* cesium sodium telluride (CsNaTe) (space group P4/nmm, no. 129): rev-vdW-DF2 calculated density 3.95 g/cm³, formation energy with respect to competing phases -48 meV/atom